Rh10SnPb in Cmmm (1 + 1 superlattice) was studied in r2SCAN, where its average distance between Pb and its 12 nearest neighbours equals 2.814 angstrom.